Calculated properties

Within HSE06, a (010)-oriented orthorhombic PdMo2Hf3 surface (Cmmm) (6.9 Å thick layer) (remark: doubtful: it includes the strain energy of another functional's geometry) is found to have a γ_surf of 2.73 J/m².

Within PBEsol, a (11-20)-oriented trigonal Cu3NiSr2Si2 surface (P3m1) (10.2 Å thick layer) is found to have a γ_surf of 1.20 J/m².

a (001)-oriented orthorhombic Ru6NbHf5 surface (Immm) (13.6 Å thick layer) was studied in HSE06 (remark: doubtful: it includes the strain energy of another functional's geometry), where its γ_surf equals 2.34 J/m².

The (110) surface of Y2PdGa (P4/mmm) (9.9 Å film) was studied in PBEsol, where its γ_surf equals 1.19 J/m².

a (10-11)-oriented trigonal Ni2IrSb6 surface (P-31m) (11.3 Å thick layer) was studied in optPBE-vdW (remark: doubtful: it includes the strain energy of another functional's geometry), where its γ_surf equals 0.89 J/m².

a (110)-oriented half-Heusler IrZrAs surface (8.6 Å thick layer) was studied in HSE06 (remark: doubtful: it includes the strain energy of another functional's geometry), where its γ_surf equals 1.86 J/m².

a (100)-oriented tetragonal InAg8 surface (I4/mmm) (4.3 Å thick layer) was studied in r2SCAN, where its γ_surf equals 1.04 J/m².

Within PET-MAD-S 1.6 (machine-learned potential), a (110)-oriented cubic SnAuLa surface (F-43m) (4.9 Å thick layer) is found to have a γ_surf of 1.01 J/m².

Within LDA (VWN), a (111)-oriented cubic Rh3Cr surface (Pm-3m) (8.6 Å thick layer) (remark: doubtful: it includes the strain energy of another functional's geometry) is found to have a γ_surf of 2.75 J/m².

Within WC, a (10-10)-oriented hexagonal PtV3Zr2 surface (P6_3/mmc) (13.2 Å thick layer) (remark: doubtful: it includes the strain energy of another functional's geometry) is found to have a γ_surf of 2.69 J/m².

Within r2SCAN+D4, a (010)-oriented monoclinic ZnHgMgTe3 surface (Cm) (4.5 Å thick layer) is found to have a γ_surf of 0.30 J/m².

The (11-20) surface of AgGaTe2 (R3m) (8.9 Å film) was studied in rMS-RPBEl (remark: doubtful: it includes the strain energy of another functional's geometry), where its γ_surf equals 0.03 J/m².

The (100) surface of MgAg2GeS4 (I-4) (8.5 Å film) was studied in PBEsol, where its γ_surf equals 0.63 J/m².

Within HSE06, a (110)-oriented cubic Cs2SeCl6 surface (Fm-3m) (3.6 Å thick layer) is found to have a γ_surf of 0.11 J/m².

The (010) surface of Ba3NF3 (P21/m) (8.0 Å film) was studied in HSE06, where its γ_surf equals 0.48 J/m².

a (001)-oriented orthorhombic SnCa2Ba surface (Cmcm) (18.0 Å thick layer) was studied in rev-vdW-DF2 (remark: doubtful: it includes the strain energy of another functional's geometry), where its γ_surf equals 0.65 J/m².